{"compound": "LiCoTaS3", "space_group": "P3m1, no. 156", "method": "r2SCAN+rVV10", "largest local moment [μB]": 2.02, "magnetization [T]": 0.00, "magnetic energy difference ΔE = E_other − EFM (lowest-energy other order) [meV per magnetic atom]": -162}
{"compound": "Ca2La4Ni3N6", "space_group": "I4/mmm, no. 139", "method": "r2SCAN meta-GGA", "largest local moment [μB]": 0.56, "magnetization [T]": 0.00, "absolute value of the spin polarization at EF [%]": 0.00, "magnetic energy difference ΔE = E_other − EFM (lowest-energy other order) [meV per magnetic atom]": -87}
{"compound": "KIrO4", "space_group": "I41/amd", "method": "r2SCAN meta-GGA", "largest local moment [μB]": 0.55, "magnetization [T]": 0.00, "magnetic energy difference ΔE = E_other − EFM (lowest-energy other order) [meV per magnetic atom]": -19}
{"compound": "TiMnRu2", "space_group": "Fm-3m, no. 225", "method": "r2SCAN meta-GGA", "largest local moment [μB]": 3.56, "magnetization [T]": 0.00, "absolute value of the spin polarization at EF [%]": 0.00, "magnetic energy difference ΔE = E_other − EFM (lowest-energy other order) [meV per magnetic atom]": -42.7}
{"compound": "K4AgCuGeF12", "space_group": "I41md, no. 109", "method": "r2SCAN+U", "largest local moment [μB]": 0.81, "magnetization [T]": 0.00, "magnetic energy difference ΔE = E_other − EFM (lowest-energy other order) [meV per magnetic atom]": -34}
{"compound": "BiZn2Mn2GaTe4", "space_group": "Pmn21, no. 31", "method": "r2SCAN+rVV10", "largest local moment [μB]": 4.33, "magnetization [T]": 0.00, "magnetic energy difference ΔE = E_other − EFM (lowest-energy other order) [meV per magnetic atom]": -91}
{"compound": "Fe2Ti3N3", "space_group": "I4/mmm, no. 139", "method": "r2SCAN meta-GGA", "remark": "the magnetic order is undecided", "largest local moment [μB]": 2.61, "magnetization [T]": 0.00, "absolute value of the spin polarization at EF [%]": 0.00, "magnetic energy difference ΔE = E_other − EFM (lowest-energy other order) [meV per magnetic atom]": -4}
{"compound": "Zn2Ga3MoO8", "space_group": "P4322, no. 95", "method": "HSE06 hybrid DFT", "largest local moment [μB]": 1.46, "magnetization [T]": 0.00}
{"compound": "HfFeCu2", "space_group": "R3m, no. 160", "method": "r2SCAN meta-GGA", "remark": "the magnetic order is undecided", "largest local moment [μB]": 2.42, "magnetization [T]": 0.36, "absolute value of the spin polarization at EF [%]": 9, "magnetic energy difference ΔE = E_other − EFM (lowest-energy other order) [meV per magnetic atom]": 0.0}
{"compound": "LaF", "space_group": "P-3m1, no. 164", "method": "r2SCAN meta-GGA", "largest local moment [μB]": 0.40, "magnetization [T]": 0.00, "absolute value of the spin polarization at EF [%]": 1, "magnetic energy difference ΔE = E_other − EFM (lowest-energy other order) [meV per magnetic atom]": -67}
{"compound": "LaRuF7", "space_group": "P2/c", "method": "r2SCAN+rVV10", "remark": "the magnetic order is undecided", "largest local moment [μB]": 1.14, "magnetization [T]": 0.00, "magnetic energy difference ΔE = E_other − EFM (lowest-energy other order) [meV per magnetic atom]": -1}
{"compound": "SrTi2H6", "space_group": "P-1, no. 2", "method": "r2SCAN meta-GGA", "remark": "the magnetic order is undecided", "largest local moment [μB]": 0.10, "magnetization [T]": 0.01, "absolute value of the spin polarization at EF [%]": 9, "magnetic energy difference ΔE = E_other − EFM (lowest-energy other order) [meV per magnetic atom]": 2}
{"compound": "CoNbF6", "space_group": "P-1, no. 2", "method": "r2SCAN+U", "largest local moment [μB]": 2.62, "magnetization [T]": 0.00, "magnetic energy difference ΔE = E_other − EFM (lowest-energy other order) [meV per magnetic atom]": -4}
{"compound": "Mn3Al4Si2", "space_group": "C2", "method": "r2SCAN meta-GGA", "largest local moment [μB]": 2.67, "magnetization [T]": 0.07, "absolute value of the spin polarization at EF [%]": 32}
{"compound": "FeSnAs", "space_group": "Pmn21, no. 31", "method": "r2SCAN+rVV10", "largest local moment [μB]": 2.07, "magnetization [T]": 0.00, "absolute value of the spin polarization at EF [%]": 0.00, "magnetic energy difference ΔE = E_other − EFM (lowest-energy other order) [meV per magnetic atom]": -94}
{"compound": "CoAlCrBSe6", "space_group": "C2/m, no. 12", "method": "r2SCAN+rVV10", "largest local moment [μB]": 2.86, "magnetization [T]": 0.00, "absolute value of the spin polarization at EF [%]": 0.00, "magnetic energy difference ΔE = E_other − EFM (lowest-energy other order) [meV per magnetic atom]": -5}
{"compound": "TlNiInI6", "space_group": "P-1, no. 2", "method": "r2SCAN+U", "largest local moment [μB]": 1.53, "magnetization [T]": 0.00, "magnetic energy difference ΔE = E_other − EFM (lowest-energy other order) [meV per magnetic atom]": -1}
{"compound": "LiLaV2O6", "space_group": "Cmmm, no. 65", "method": "r2SCAN meta-GGA", "largest local moment [μB]": 0.70, "magnetization [T]": 0.00, "absolute value of the spin polarization at EF [%]": 0.00, "magnetic energy difference ΔE = E_other − EFM (lowest-energy other order) [meV per magnetic atom]": -14}
{"compound": "CoNi2B3", "space_group": "Cmcm", "method": "r2SCAN meta-GGA", "largest local moment [μB]": 0.37, "magnetization [T]": 0.00, "absolute value of the spin polarization at EF [%]": 0.00, "magnetic energy difference ΔE = E_other − EFM (lowest-energy other order) [meV per magnetic atom]": -4}
{"compound": "Sr2LaSi", "space_group": "P21/c", "method": "r2SCAN meta-GGA", "largest local moment [μB]": 0.10, "magnetization [T]": 0.00, "absolute value of the spin polarization at EF [%]": 0.00}
{"compound": "VMoF8", "space_group": "P-1, no. 2", "method": "r2SCAN+U+rVV10", "remark": "the magnetic order is undecided", "largest local moment [μB]": 1.53, "magnetization [T]": 0.00, "magnetic energy difference ΔE = E_other − EFM (lowest-energy other order) [meV per magnetic atom]": 0.0}
{"compound": "Ti3InBi", "space_group": "I4/mmm, no. 139", "method": "r2SCAN+rVV10", "largest local moment [μB]": 1.02, "magnetization [T]": 0.00, "absolute value of the spin polarization at EF [%]": 0.00, "magnetic energy difference ΔE = E_other − EFM (lowest-energy other order) [meV per magnetic atom]": -22.6}
{"compound": "Sr10Ni5O19", "space_group": "Immm, no. 71", "method": "r2SCAN meta-GGA", "remark": "the magnetic order is undecided", "largest local moment [μB]": 0.75, "magnetization [T]": 0.07, "absolute value of the spin polarization at EF [%]": 72, "magnetic energy difference ΔE = E_other − EFM (lowest-energy other order) [meV per magnetic atom]": 0.0}
{"compound": "Cs2NaOsO6", "space_group": "P1", "method": "r2SCAN meta-GGA", "remark": "the magnetic order is undecided", "largest local moment [μB]": 0.78, "magnetization [T]": 0.07, "magnetic energy difference ΔE = E_other − EFM (lowest-energy other order) [meV per magnetic atom]": -2}
{"compound": "Mn3W2O8", "space_group": "C2/c", "method": "r2SCAN+U", "largest local moment [μB]": 4.19, "magnetization [T]": 0.00, "magnetic energy difference ΔE = E_other − EFM (lowest-energy other order) [meV per magnetic atom]": -46}
{"compound": "Ti4Nb2Mn6In", "space_group": "R-3m, no. 166", "method": "r2SCAN meta-GGA", "largest local moment [μB]": 2.97, "magnetization [T]": 0.13, "absolute value of the spin polarization at EF [%]": 17}
{"compound": "Sr2MnOS3", "space_group": "P21, no. 4", "method": "r2SCAN meta-GGA", "largest local moment [μB]": 4.07, "magnetization [T]": 0.00, "magnetic energy difference ΔE = E_other − EFM (lowest-energy other order) [meV per magnetic atom]": -69}
{"compound": "ThN", "space_group": "P-6m2, no. 187", "method": "r2SCAN meta-GGA", "largest local moment [μB]": 0.12, "magnetization [T]": 0.13, "absolute value of the spin polarization at EF [%]": 12, "magnetic energy difference ΔE = E_other − EFM (lowest-energy other order) [meV per magnetic atom]": 7}
{"compound": "SrNiIn2O5", "space_group": "C2/m", "method": "r2SCAN+U", "largest local moment [μB]": 1.66, "magnetization [T]": 0.00, "magnetic energy difference ΔE = E_other − EFM (lowest-energy other order) [meV per magnetic atom]": -31.5}
{"compound": "NaCuVF7", "space_group": "C2/c, no. 15", "method": "HSE06 hybrid DFT", "largest local moment [μB]": 0.83, "magnetization [T]": 0.00, "magnetic energy difference ΔE = E_other − EFM (lowest-energy other order) [meV per magnetic atom]": -10}
{"compound": "CuMn2AlTe4", "space_group": "I-42m", "method": "r2SCAN meta-GGA", "largest local moment [μB]": 4.32, "magnetization [T]": 0.00, "magnetic energy difference ΔE = E_other − EFM (lowest-energy other order) [meV per magnetic atom]": -72}
{"compound": "V3Mn2Co", "space_group": "P-3m1", "method": "r2SCAN meta-GGA", "largest local moment [μB]": 1.32, "magnetization [T]": 0.32, "absolute value of the spin polarization at EF [%]": 55}